DFT results

tetragonal ZnRh2Ta (I4/mmm)
functional: r2SCAN+D3(BJ)+SOC
cell volume per atom: 14.3 A^3/atom

orthorhombic B4AlSb3As2 (Imm2), +1.5% uniaxial strain along [001]
functional: DFT-HSE06
cell volume per atom: 18.1 A^3/atom

Cs4Sr4P2BiAs (I4mm)
functional: DFT-PBEsol
cell volume per atom: 40.7 A^3/atom

rhombohedral Cd2RbBO3BrCl (R3)
functional: HISS
cell volume per atom: 26.3 A^3/atom

Ti2SnN (R-3m)
functional: MS-PBEl
cell volume per atom: 14.7 A^3/atom

tetragonal SnHgAg2S4 (I-42m), +0.5% uniaxial strain along [001]
functional: DFT-PBEsol
cell volume per atom: 23.9 A^3/atom

tetragonal NiCaC (P4_2/mmc)
functional: SOGGA
cell volume per atom: 15.3 A^3/atom

trigonal Zn2Be4S3Se3 (P3m1)
functional: r2SCAN+SOC
cell volume per atom: 17.6 A^3/atom